Simulation summary

When Al2Ni3V [P4/mmm] is calculated with r2SCAN, the vanadium 3d density of states at the Fermi energy per eV per vanadium atom is 0.94, the nickel 3d density of states at the Fermi energy per eV per nickel atom is 0.49 and the aluminum 3p density of states at the Fermi energy per eV per aluminum atom is 0.20.
When AuCuLa2 [Pmc2_1] is calculated with r2SCAN, the lanthanum 5d density of states at the Fermi energy per eV per lanthanum atom is 0.73, the lanthanum 4f density of states at the Fermi energy per eV per lanthanum atom is 0.082, the copper 3d density of states at the Fermi energy per eV per copper atom is 0.051 and the gold 5d density of states at the Fermi energy per eV per gold atom is 0.040.